When orthorhombic Np3CeO8 [#65] is calculated with r²SCAN+U, the Ce 5d PDOS per atom integrated over occupied states is 1.3, the cerium 5d band centre (filled states only, valence band top at zero) is -4.11 eV, the Ce 4f PDOS per atom integrated over occupied states is 0.8, the cerium 4f band centre (filled states only, valence band top at zero) is -2.45 eV, the Np 6d PDOS per atom integrated over occupied states is 1.3 and the neptunium 6d band centre (filled states only, valence band top at zero) is -4.20 eV. We ran r²SCAN+rVV10 shifted to the HSE06 gap on tetragonal C7H8N2 [#82] and found that its long-wavelength index of refraction is 1.79, its ion-clamped dielectric constant is 3.19, its refractive index n (λ = 589 nm) is 1.83, its optical birefringence (λ → ∞) is 0.091, its birefringence at 589 nm is 0.101 and its Abbe number V_d is 22. We ran r²SCAN on Ba3Zn2In9 [Immm] and found that its computed energy gap is 0.00 eV. When YFeF6 [R-3] is calculated with r²SCAN+U, the first-order pressure coefficient of the electronic gap is -125 meV/GPa, the computed hydrostatic deformation potential of the gap (dE_g/dlnV) is 0.74 eV, the computed volume deformation potential of the minimum direct band gap is 0.78 eV, the logarithmic volume derivative of the magnetic moment is 0.00 and the bulk modulus B is 5.9 GPa. We ran r²SCAN on orthorhombic Al3Ni2Ba [#63] and found that its ε′(633 nm) is 0.29 and its ε_2 at 633 nm is 15. We ran r²SCAN on rhombohedral Pd8SrBa3 [#160] and found that its mean Bader basin volume V_Bader of Ba is 23.1 Å3, its mean Bader basin volume V_Bader of Sr is 17.8 Å3 and its mean Bader basin volume V_Bader of Pd is 20.8 Å3. We ran r²SCAN on cubic Zn6Mo [#225] and found that its shortest Mo–Zn bond length is 2.69 Å. When trigonal NpMgRbBr6 [#163] is calculated with r²SCAN+U, the principal component of the electric field gradient at the rubidium site is -1.34 ×10²¹ V/m², the η of the EFG at Rb is 0.21, the unsigned quadrupole coupling constant (QCC) of Rb is 4.32 MHz, the highest nuclear quadrupole resonance frequency of rubidium is 2.18 MHz, the principal component of the electric field gradient at the magnesium site is -0.13 ×10²¹ V/m² and the η of the EFG at Mg is 0.32. We ran r²SCAN+U on LiMnFeF6 [P321] and found that its mean Bader basin volume V_Bader of Li is 2.8 Å3, its mean Bader basin volume V_Bader of Mn is 9.8 Å3, its mean Bader basin volume V_Bader of Fe is 7.3 Å3 and its mean Bader basin volume V_Bader of F is 13.5 Å3. When monoclinic U3Ba2S8 [#12] is calculated with r²SCAN+rVV10, the magnetization M is 0.46 Bohr magnetons per atom. When monoclinic C6H8N2S4 [#14] is calculated with r²SCAN+rVV10, the computed smallest valence-to-conduction band separation at the same k-point is 2.99 eV. We ran r²SCAN on hexagonal Ru3DyB2 [#191] and found that its CIELAB lightness is 74, its a* coordinate in CIELAB color space is 10, its CIELAB b* is 3 and its C* is 10.